Calculated properties

At the RPBE//rev-vdW-DF2 level, Al(N(CH3)2)Cl2 adsorbed on Al-terminated Ni2Al3(10-11) (remark: the same calculation in rev-vdW-DF2 missed its lab check on binding energies) shows a harmonic Gibbs free energy of adsorption at 10 Pa and 200 °C of -0.35 eV, a harmonic Gibbs free energy of adsorption at 10 Pa and 300 °C of -0.07 eV and a harmonic Gibbs free energy of adsorption at 10 Pa and 400 °C of 0.22 eV.